Calculated properties

## NaLiPb2Cl6 (space group P4/mmm), at 3 GPa
DFT (PBE) results
atomic volume: 32.4 Å^3/atom

## NiAs-type CrSb (space group P63/mmc), spins alternating (0001) planes
DFT (PBEsol) results
net magnetic moment μ: 0.00 μ_B/atom

## tetragonal Ge2TiO6 (space group I4/mmm)
DFT (PBEsol) results
remark: doubtful
electronic DOS in a window of about ±0.2 eV centered on the Fermi energy: 0.076 states/eV per atom

## trigonal CoNiCu (space group P3m1)
EAM (force field) results
atomic volume: 11.3 Å^3/atom

## PdNi7Si8 (space group Cm)
r2SCAN meta-GGA results
electronic DOS in a window of about ±0.4 eV centered on the Fermi energy: 0.268 states/eV per atom

## NbSe2, sheet
DFT (PBEsol) results
remark: without LO-TO splitting
highest-frequency Γ mode without LO–TO splitting: 295 cm⁻¹

## hexagonal BiNbC2 (space group P63mc)
r²SCAN+D3(BJ)-ATM results
reciprocal of the direction-averaged inverse hole effective mass: 0.457 m_e

## PdAu3 (space group I4/mmm), -0.75% uniaxial strain along [001]
r2SCAN meta-GGA results
atomic volume: 16.9 Å^3/atom

## schuetteite (Hg3SO6) (space group P3121), (0001)-plane biaxial strain: +1.2%
HSE06@PBE results
calculated minimum vertical band gap: 2.030 eV

## huntite-type LaFe3B4O12, (0001)-plane biaxial strain: +0.75%
rSCAN results
remark: not the ground state; doubtful
electron effective mass: 7.25 m_e

## K2MnFeF8 (space group P21/c)
PBE+U results
formation energy per atom: -2.91 eV atom⁻¹

## Zr2SnPtSe8, sheet
DFT-LDA results
electron affinity χ: 5.33 eV